Calculated properties

formula  symmetry  system  method  remark  result
hexagonal germanium(IV) oxide  -  aluminum–silicon defect pair (Al_Ge–Si_Ge), charge -1, atom: Si with 4 O at 1.59 to 1.65 Å, part of the defect  HSE06 ΔSCF on r2SCAN geometries  such values missed their lab check; the frozen core may make Si's shifts 10 to 20% too large  Si 2p core-level shift with respect to Si_Ge in the 0 charge state -1.01 eV
HfO2/SiO2 on Si0.5Ge0.5(001) pseudomorphically strained to Si  -  Si atom (bonded to 2 Si at 2.40 to 2.44 Å and 1 Ge at 2.46 Å; 0.0 Å from the defect's centre; 0.2 Å into the Si0.5Ge0.5 from the Si0.5Ge0.5/SiO2 interface at the channel's upper face) at a Si dangling bond (backed by two Si and one Ge) (charge -1; 0.2 Å into the Si0.5Ge0.5 from the Si0.5Ge0.5/SiO2 interface at the channel's upper face) in a stack  HSE06 ΔSCF  atoms' shifts narrowly missed their lab check; one small model of the interface; the alloy is an ordered stand-in; the frozen core made Si's shifts 12% too large in test molecules  defect-induced shift in the Si 2p binding energy of the same atom -1.37 eV
beta-Si3N4  P63/m  Hf on Si's site next to a vacancy of N, charge +3, on the N site with 3 Si at 1.73 Å, atom: Si with 3 N at 1.67 to 1.70 Å, 2.7 Å from the defect  HSE06 ΔSCF on r2SCAN geometries  such values missed their lab check; the frozen core may make Si's shifts 10 to 20% too large  binding-energy shift of the Si 2p photoemission peak from its position in the defect-free material 2.37 eV
SiO2 on the polar faces of GaN  -  Si atom (bonded to 3 O at 1.58 to 1.79 Å and 1 N at 1.74 Å; 1.9 Å from the defect's centre; 1.0 Å into the amorphous SiO2 from the interface at the N face (000-1) of GaN) at an O vacancy (charge +2; 2.7 Å into the amorphous SiO2 from the interface at the N face (000-1) of GaN) in a stack  HSE06 ΔSCF  atoms' shifts narrowly missed their lab check; one small model of the interface; the frozen core made Si's shifts 12% too large in test molecules  Si 2p BE shift (reference: mean peak position inside the amorphous SiO2, defect absent) 1.52 eV
nitrided Si(001)/SiO2 stack  -  Si atom (bonded to 1 O at 1.64 Å and 3 Si at 2.35 to 2.41 Å; bonded to the added O; 1.3 Å into the Si from the interface) at a Si dangling bond (backed by three Si) with added OH (charge 0; 0.1 Å into the Si from the interface) in a stack  r2SCAN ΔSCF on HSE06 geometries  atoms' shifts narrowly missed their lab check; one small model of the interface; the frozen core made Si's shifts 12% too large in test molecules  defect-induced shift in the Si 2p binding energy of the same atom 0.64 eV
monoclinic hafnium(IV) oxide  P21/c  silicon–copper defect pair (Si_Hf–Cu_i), charge +3, atom: Si with 5 O at 1.65 to 1.86 Å and 1 Cu at 2.55 Å, part of the defect  PBEsol ΔSCF on r2SCAN geometries  such values missed their lab check; the frozen core may make Si's shifts 10 to 20% too large  Si 2p core-level shift with respect to Si_Hf in the 0 charge state 0.84 eV
Si4O5N2/Si(001) interface  -  Si atom (bonded to 1 H at 1.50 Å, 1 O at 1.64 Å and 2 Si at 2.36 to 2.39 Å; 3.1 Å from the defect's centre; 1.0 Å into the Si from the interface) at a regular Si-Si bond with added 2 H (charge 0; 1.0 Å into the Si from the interface) in a stack  HSE06 ΔSCF  atoms' shifts narrowly missed their lab check; one small model of the interface; a bond of the stack has broken; the frozen core made Si's shifts 12% too large in test molecules  Si 2p XPS chemical shift from the mean binding energy inside the defect-free silicon 1.16 eV
indium monophosphide  -  phosphorus–silicon defect pair (P_In–Si_In), charge +1, atom: Si with 4 P at 2.20 to 2.31 Å, part of the defect  r2SCAN ΔSCF  such values missed their lab check; one k-point can split like atoms by about 0.3 eV; the frozen core may make Si's shifts 10 to 20% too large  Si 2p core-level shift with respect to Si_In in the +1 charge state -0.51 eV; initial-state term of ΔE_B(Si 2p) (reference: Si on the In site, defect charge +1) -0.50 eV; final-state screening term in ΔE_B(Si 2p) relative to Si_In(q = +1) -0.01 eV
HfO2/SiO2 on Si0.75Ge0.25(001) pseudomorphically strained to Si  -  Si atom (bonded to 2 O at 1.64 to 1.67 Å and 2 Si at 2.34 to 2.39 Å; bonded to the added O; 0.4 Å into the Si0.75Ge0.25 from the Si0.75Ge0.25/SiO2 interface at the channel's upper face) at an O vacancy with added H and OH (charge 0; 0.2 Å into the amorphous SiO2 from the Si0.75Ge0.25/SiO2 interface at the channel's upper face) in a stack  r2SCAN ΔSCF on HSE06 geometries  atoms' shifts narrowly missed their lab check; one small model of the interface; the alloy is an ordered stand-in; the frozen core made Si's shifts 12% too large in test molecules  defect-induced shift in the Si 2p binding energy of the same atom 0.10 eV
4H-carborundum  -  sulfur–vacancy defect pair (S_C–V_C), 4H polytype, charge +2, on the C site with 4 Si at 1.89 Å and the C site with 4 Si at 1.88 to 1.90 Å, atom: Si with 2 C at 1.87 Å, 1 S at 2.39 Å and 1 Si at 2.42 Å, 1.6 Å from the defect  PBEsol ΔSCF on r2SCAN geometries  such values missed their lab check; the frozen core may make Si's shifts 10 to 20% too large  silicon 2p core-electron binding energy minus its value at the same site in the defect-free lattice 0.81 eV; Si 2p binding energy minus its site-averaged value in the defect-free lattice 0.83 eV
SiO2 on Si0.75Ge0.25(110) strained to Si  -  Si atom (bonded to 1 B at 2.07 Å, 2 Si at 2.35 to 2.36 Å and 1 Ge at 2.45 Å; bonded to the added B; 0.8 Å into the Si0.75Ge0.25 from the interface) at a Si dangling bond (backed by two O and one Si) with B in place of the Si (charge 0; 1.1 Å into the amorphous SiO2 from the interface) in a stack  PBEsol ΔSCF on HSE06 geometries  atoms' shifts narrowly missed their lab check; one small model of the interface; the frozen core made Si's shifts 12% too large in test molecules  shift in the silicon 2p core-electron binding energy from its mean inside the pristine Si0.75Ge0.25 -0.14 eV; Si 2p binding energy shift due to initial-state effects, relative to the line averaged over the Si0.75Ge0.25 interior before the defect is introduced -0.33 eV; ΔE_B(Si 2p), final-state component, referred to the average line inside the Si0.75Ge0.25 in the defect-free structure 0.19 eV
monoclinic HfO2(001) on amorphous SiO2  -  Si atom (bonded to 3 O at 1.60 to 1.63 Å and 1 Si at 2.37 Å; 1.3 Å from the defect's centre; 4.0 Å into the amorphous SiO2 from the interface) at an O vacancy (charge 0; 4.6 Å into the amorphous SiO2 from the interface) in a stack  PBEsol ΔSCF on HSE06 geometries  atoms' shifts narrowly missed their lab check; one small model of the interface; the frozen core made Si's shifts 12% too large in test molecules  Si 2p BE shift (reference: mean peak position inside the amorphous SiO2, defect absent) -1.12 eV; initial-state contribution to the Si 2p core-level shift relative to the mean line position inside defect-free amorphous SiO2 -0.61 eV; ΔBE(Si 2p), final-state component, w.r.t. avg. BE inside defect-free a-SiO2 -0.51 eV
amorphous InGaZnO4 capped with amorphous SiO2 (model no. 2)  -  Si atom (bonded to 4 O at 1.57 to 1.77 Å; 2.7 Å from the defect's centre; 5.1 Å into the amorphous SiO2 from the interface) at an O vacancy with added H (charge +3; 4.6 Å into the amorphous SiO2 from the interface) in a stack  HSE06 ΔSCF  atoms' shifts narrowly missed their lab check; one small model of the interface; includes a wider rearrangement of the stack; atoms move off their sites; the passivant doesn't stay bonded at the defect; the frozen core made Si's shifts 12% too large in test molecules  defect-induced shift in the Si 2p binding energy of the same atom 2.29 eV